crystal; symmetry; theory; result
cesium magnesium hafnium telluride (Cs2MgHf2Te6); C2/m; r2SCAN+rVV10; "electrons per atom (filled shells, Cs 5p) 6.0; band centre from the valence band top (filled shells, Cs 5p) -9.29 eV; electrons per atom (filled shells, Hf 5d) 2.7; electrons per atom (filled shells, Te 5s) 1.8; band centre from the valence band top (filled shells, Te 5s) -10.81 eV; electrons per atom (filled shells, Te 5p) 4.8"
bismuth arsenide (Bi4As3); R-3m; r2SCAN+rVV10; "electrons per atom (filled shells, Bi 6s) 1.9; band centre from the Fermi level (filled shells, Bi 6s) -11.02 eV; electrons per atom (filled shells, Bi 6p) 2.8; band centre from the Fermi level (filled shells, Bi 6p) -3.28 eV; electrons per atom (filled shells, As 4s) 1.8; band centre from the Fermi level (filled shells, As 4s) -10.84 eV"
ordered LaAu2Ga1.5Al0.5; P-4m2; r2SCAN meta-GGA; "electrons per atom (filled shells, Ga 4s) 1.3; band centre from the Fermi level (filled shells, Ga 4s) -6.59 eV; electrons per atom (filled shells, Ga 4p) 2.4; band centre from the Fermi level (filled shells, Ga 4p) -2.98 eV; electrons per atom (filled shells, Al 3p) 2.2; band centre from the Fermi level (filled shells, Al 3p) -3.16 eV"
CuAt2O6; P2_1; r2SCAN+U; "electrons per atom (filled shells, Cu 3d) 9.1; band centre from the valence band top (filled shells, Cu 3d) -3.12 eV; electrons per atom (filled shells, At 6p) 2.0; band centre from the valence band top (filled shells, At 6p) -5.22 eV; electrons per atom (filled shells, O 2p) 4.9; band centre from the valence band top (filled shells, O 2p) -2.55 eV"
ordered CaSe0.5S0.5; P4/nmm; r2SCAN meta-GGA; "electrons per atom (filled shells, Se 4p) 5.4; band centre from the valence band top (filled shells, Se 4p) -1.44 eV; electrons per atom (filled shells, S 3p) 5.4; band centre from the valence band top (filled shells, S 3p) -1.66 eV"
copper tin phosphide (Cu5SnP); P4/mmm; r2SCAN meta-GGA; "electrons per atom (filled shells, P 3p) 4.3; band centre from the Fermi level (filled shells, P 3p) -4.90 eV"
BiScGeO5; C2/c; r2SCAN meta-GGA; "electrons per atom (filled shells, Bi 6s) 1.8; band centre from the valence band top (filled shells, Bi 6s) -8.17 eV; electrons per atom (filled shells, Bi 6p) 1.2; band centre from the valence band top (filled shells, Bi 6p) -3.40 eV; electrons per atom (filled shells, Sc 3d) 1.2; band centre from the valence band top (filled shells, Sc 3d) -2.67 eV"
La4N2S3; C2/m; r2SCAN+rVV10; "electrons per atom (filled shells, S 3p) 4.7; band centre from the valence band top (filled shells, S 3p) -2.04 eV"
Ni-Cu-Zn compound Ni4Cu7Zn; P-1; r2SCAN meta-GGA; "electrons per atom (filled shells, Ni 3d) 9.0; band centre from the Fermi level (filled shells, Ni 3d) -1.51 eV; electrons per atom (filled shells, Cu 3d) 9.8; band centre from the Fermi level (filled shells, Cu 3d) -3.11 eV; electrons per atom (filled shells, Zn 3d) 10; band centre from the Fermi level (filled shells, Zn 3d) -7.71 eV"
ErPS; Pnma; r2SCAN meta-GGA; "electrons per atom (filled shells, Er 5d) 2.0; electrons per atom (filled shells, P 3p) 3.5; electrons per atom (filled shells, S 3p) 4.7; band centre from the valence band top (filled shells, S 3p) -2.98 eV"
Sc3SeI4Cl3; P3m1; r2SCAN+rVV10; "electrons per atom (filled shells, Sc 3d) 1.6; electrons per atom (filled shells, Se 4p) 4.6; band centre from the valence band top (filled shells, Se 4p) -1.58 eV; electrons per atom (filled shells, I 5p) 5.3; band centre from the valence band top (filled shells, I 5p) -1.85 eV; electrons per atom (filled shells, Cl 3p) 5.4"
Au3O2(CO3)2; P2_1/c; r2SCAN meta-GGA; "electrons per atom (filled shells, Au 5d) 9.0; band centre from the valence band top (filled shells, Au 5d) -4.35 eV; electrons per atom (filled shells, C 2p) 1.4; band centre from the valence band top (filled shells, C 2p) -7.88 eV; electrons per atom (filled shells, O 2p) 4.7; band centre from the valence band top (filled shells, O 2p) -5.17 eV"
C10H7N3O5Zn; Cc; r2SCAN+rVV10; "electrons per atom (filled shells, Zn 3d) 9.9; band centre from the valence band top (filled shells, Zn 3d) -4.02 eV; electrons per atom (filled shells, C 2p) 2.6; band centre from the valence band top (filled shells, C 2p) -4.90 eV; electrons per atom (filled shells, O 2p) 4.8; band centre from the valence band top (filled shells, O 2p) -2.98 eV"
Ca-Hf-Au compound CaHfAu4; P4/mmm; r2SCAN meta-GGA; "electrons per atom (filled shells, Hf 5d) 3.1; band centre from the Fermi level (filled shells, Hf 5d) -3.27 eV; electrons per atom (filled shells, Au 5d) 9.7; band centre from the Fermi level (filled shells, Au 5d) -4.82 eV"
SbSeF; P3m1; r2SCAN+rVV10; "electrons per atom (filled shells, F 2p) 5.6; band centre from the valence band top (filled shells, F 2p) -4.78 eV"
ordered CuIn0.5Al0.5S2; I-42m; r2SCAN meta-GGA; "electrons per atom (filled shells, S 3p) 4.8; band centre from the valence band top (filled shells, S 3p) -4.21 eV"
W2Fe3Al2; R3m; r2SCAN meta-GGA; "electrons per atom (filled shells, W 5d) 4.9; band centre from the valence band top (filled shells, W 5d) -2.77 eV; electrons per atom (filled shells, Fe 3d) 7.0; band centre from the valence band top (filled shells, Fe 3d) -1.68 eV; electrons per atom (filled shells, Al 3p) 2.4; band centre from the valence band top (filled shells, Al 3p) -3.11 eV"
Sr-Ca-Ag compound Sr3CaAg; Cm; r2SCAN meta-GGA; "electrons per atom (filled shells, Ag 4d) 9.9; band centre from the Fermi level (filled shells, Ag 4d) -4.99 eV"
La-Ga compound La4Ga; P-42_1c; r2SCAN meta-GGA; "electrons per atom (filled shells, Ga 4p) 2.1; band centre from the Fermi level (filled shells, Ga 4p) -1.24 eV"
Sc6Bi3As2Te; C2/m; r2SCAN meta-GGA; "electrons per atom (filled shells, As 4s) 1.6; band centre from the Fermi level (filled shells, As 4s) -11.28 eV; electrons per atom (filled shells, As 4p) 4.1; band centre from the Fermi level (filled shells, As 4p) -3.24 eV; electrons per atom (filled shells, Te 5s) 1.7; band centre from the Fermi level (filled shells, Te 5s) -12.67 eV"
Zr2Al4C5; R-3m; r2SCAN meta-GGA; "electrons per atom (filled shells, Zr 4d) 2.7; electrons per atom (filled shells, Al 3p) 1.5; electrons per atom (filled shells, C 2p) 3.7; band centre from the Fermi level (filled shells, C 2p) -2.76 eV"
K2MgThTe4; P2/m; r2SCAN+rVV10; "electrons per atom (filled shells, K 3p) 6.0; band centre from the valence band top (filled shells, K 3p) -13.62 eV; electrons per atom (filled shells, Th 6d) 2.4; electrons per atom (filled shells, Th 5f) 0.6; band centre from the valence band top (filled shells, Th 5f) -0.92 eV; electrons per atom (filled shells, Te 5s) 1.8"
yttrium scandium zirconium nitride (Y2ScZr3N6); C2/m; r2SCAN meta-GGA; "electrons per atom (filled shells, N 2p) 4.2; band centre from the Fermi level (filled shells, N 2p) -4.51 eV"
strontium gold tin germanide (Sr2Au3SnGe4); P-4m2; r2SCAN meta-GGA; "electrons per atom (filled shells, Ge 4s) 1.6; band centre from the Fermi level (filled shells, Ge 4s) -8.51 eV; electrons per atom (filled shells, Ge 4p) 3.1; band centre from the Fermi level (filled shells, Ge 4p) -3.31 eV"
antiperovskite La3InC; -; r2SCAN meta-GGA; "electrons per atom (filled shells, La 5d) 1.9; electrons per atom (filled shells, La 4f) 0.2; band centre from the Fermi level (filled shells, La 4f) -1.12 eV; electrons per atom (filled shells, In 5s) 1.3; band centre from the Fermi level (filled shells, In 5s) -4.82 eV; electrons per atom (filled shells, In 5p) 2.4"
barium gold germanide (Ba2Au4Ge5); Fmmm; r2SCAN meta-GGA; "electrons per atom (filled shells, Ba 5p) 6.0; band centre from the Fermi level (filled shells, Ba 5p) -13.79 eV; electrons per atom (filled shells, Au 5d) 9.6; band centre from the Fermi level (filled shells, Au 5d) -5.05 eV; electrons per atom (filled shells, Ge 4s) 1.7; band centre from the Fermi level (filled shells, Ge 4s) -8.17 eV"
Lu5Mg24; I-43m; r2SCAN meta-GGA; "electrons per atom (filled shells, Lu 5d) 2.8; band centre from the Fermi level (filled shells, Lu 5d) -1.38 eV; electrons per atom (filled shells, Lu 4f) 14; band centre from the Fermi level (filled shells, Lu 4f) -5.50 eV"
Y3PtGa3Sn2; P-62m; r2SCAN meta-GGA; "electrons per atom (filled shells, Ga 4p) 2.2; band centre from the Fermi level (filled shells, Ga 4p) -3.77 eV; electrons per atom (filled shells, Sn 5s) 1.3; band centre from the Fermi level (filled shells, Sn 5s) -8.09 eV; electrons per atom (filled shells, Sn 5p) 2.9; band centre from the Fermi level (filled shells, Sn 5p) -2.96 eV"
Sr3Al2TiO9; P-3m1; r2SCAN meta-GGA; "electrons per atom (filled shells, Al 3p) 0.6; band centre from the Fermi level (filled shells, Al 3p) -3.69 eV; electrons per atom (filled shells, Ti 3d) 2.0; band centre from the Fermi level (filled shells, Ti 3d) -3.10 eV; electrons per atom (filled shells, O 2p) 5.1; band centre from the Fermi level (filled shells, O 2p) -2.09 eV"
Mn2Ir; Pnma; r2SCAN meta-GGA; "electrons per atom (filled shells, Mn 3d) 5.6; band centre from the Fermi level (filled shells, Mn 3d) -3.09 eV; electrons per atom (filled shells, Ir 5d) 8.2; band centre from the Fermi level (filled shells, Ir 5d) -3.15 eV"
Nb2Mo4Ge3C3; C2/c; r2SCAN meta-GGA; "electrons per atom (filled shells, Nb 4d) 4.1; band centre from the Fermi level (filled shells, Nb 4d) -3.67 eV; electrons per atom (filled shells, Mo 4d) 5.2; band centre from the Fermi level (filled shells, Mo 4d) -3.53 eV; electrons per atom (filled shells, Ge 4s) 1.4; band centre from the Fermi level (filled shells, Ge 4s) -9.21 eV"
Y-Zn-Al compound Y2Zn6Al; C2/m; r2SCAN meta-GGA; "electrons per atom (filled shells, Y 4d) 2.7; band centre from the Fermi level (filled shells, Y 4d) -2.05 eV; electrons per atom (filled shells, Zn 3d) 10; band centre from the Fermi level (filled shells, Zn 3d) -7.53 eV; electrons per atom (filled shells, Al 3p) 3.1; band centre from the Fermi level (filled shells, Al 3p) -2.88 eV"